With PBEsol on HSE06 geometries, we obtain for a complex of a La-site vacancy and N incorporated on the O sublattice in A-La2O3 (charge -3, spin 1/2, on the O site with 6 La at a mean 2.73 Å, about C1 symmetry, nucleus: La with 6 O at 2.37 to 2.78 Å and 1 N at 2.42 Å, 2.42 Å from the atom with the most spin) (remark: the isotropic part lacks core polarization) an isotropic ¹³⁹La hyperfine coupling a of 214 MHz and an axial ¹³⁹La hyperfine coupling b (A∥ = a + 2b) of 75.2 MHz.
With r²SCAN on HSE06 geometries, we obtain for a complex of Y incorporated on the Hf sublattice and La incorporated on the Zr sublattice in HfZrO4 [No. 7] (polar orthorhombic phase, Hf and Zr in alternate (001) planes, charge -1, spin 1/2, about C1 symmetry, nucleus: La with 8 O at 2.27 to 2.84 Å, part of the defect, 2.33 Å from the atom with the most spin) (remark: this charge is never the stable one; the isotropic part lacks core polarization) an isotropic ¹³⁹La hyperfine coupling a of 113 MHz and an axial ¹³⁹La hyperfine coupling b (A∥ = a + 2b) of 52.9 MHz.
With PBEsol on HSE06 geometries, we obtain for a complex of La incorporated on the Hf sublattice and C incorporated on the O sublattice in m-HfO2 (charge +2, spin 1/2, on the O site with 3 Hf at a mean 2.08 Å, about C1 symmetry, nucleus: La with 7 O at 2.23 to 2.90 Å, part of the defect, 3.22 Å from the atom with the most spin) (remark: the isotropic part lacks core polarization) an isotropic ¹³⁹La hyperfine coupling a of 14.7 MHz and an axial ¹³⁹La hyperfine coupling b (A∥ = a + 2b) of 5.10 MHz.
With PBEsol on HSE06 geometries, we obtain for La on Al's site next to La on Al's site in α-Al2O3 [R-3c] (charge +1, spin 1/2, about C1 symmetry, nucleus: La with 10 O at 2.15 to 3.01 Å, part of the defect, 4.11 Å from the atom with the most spin) (remark: the isotropic part lacks core polarization) an isotropic ¹³⁹La hyperfine coupling a of -7.80 MHz and an axial ¹³⁹La hyperfine coupling b (A∥ = a + 2b) of 67.9 MHz.
Calculations on a complex of La incorporated on the Hf sublattice and La incorporated on the Hf sublattice in zircon-type HfSiO4 (charge 0, spin 1, about C1 symmetry, nucleus: La with 8 O at 2.27 to 2.52 Å, part of the defect, 6.05 Å from the atom with the most spin) with HSE06 hybrid DFT (remark: the defect's images may have set the spin's place; the isotropic part lacks core polarization) yield an isotropic ¹³⁹La hyperfine coupling a of -24.0 MHz and an axial ¹³⁹La hyperfine coupling b (A∥ = a + 2b) of 29.4 MHz.